Simulation summary

We ran r2SCAN on r2SCAN+rVV10 geometries on intact adsorbed Ti(NMe2)4 on clean Ru(0001) (coverage 0.99 per nm²) and found that its Φ (with adsorbate) is 3.19 eV.